DFT results

With r²SCAN, we obtain for Cu2FeSiSe4 in I-42m (at T = 300 K) a median free path (heat carriers) of 130 nm, a median speed (heat carriers) of 2.3 km/s and a median lifetime (heat carriers) of 54 ps. Calculations on Gd3CdAlS7 in P63 (at T = 300 K) with r²SCAN yield a median free path (heat carriers) of 38 nm, a median speed (heat carriers) of 2.1 km/s and a median lifetime (heat carriers) of 14 ps. With r²SCAN, we obtain for spinel manganese thiochromite in Fd-3m (at T = 600 K) a median free path (heat carriers) of 57 nm, a median speed (heat carriers) of 3.1 km/s and a median lifetime (heat carriers) of 16 ps. With r²SCAN+rVV10, we obtain for Ba2YS3 in C2/m (at T = 600 K) a median free path (heat carriers) of 32 nm, a median speed (heat carriers) of 2.3 km/s and a median lifetime (heat carriers) of 12 ps. With r²SCAN, we obtain for Zr2RuPtBi2 in I-42d (at 300 K) a median free path (heat carriers) of 81 nm, a median speed (heat carriers) of 2.1 km/s and a median lifetime (heat carriers) of 35 ps. Calculations on lithium manganese(II) phosphate (LiMnPO4) in Cmcm (at T = 600 K) with r²SCAN+U yield a median free path (heat carriers) of 8.0 nm, a median speed (heat carriers) of 3.4 km/s and a median lifetime (heat carriers) of 2.1 ps. Calculations on orthorhombic dicalcium silicide (at T = 600 K) with r²SCAN yield a median free path (heat carriers) of 5.5 nm, a median speed (heat carriers) of 2.7 km/s and a median lifetime (heat carriers) of 1.9 ps. With r²SCAN+U, we obtain for BaSrMnO4 in I4mm (at T = 600 K) a median free path (heat carriers) of 17 nm, a median speed (heat carriers) of 3.0 km/s and a median lifetime (heat carriers) of 4.4 ps.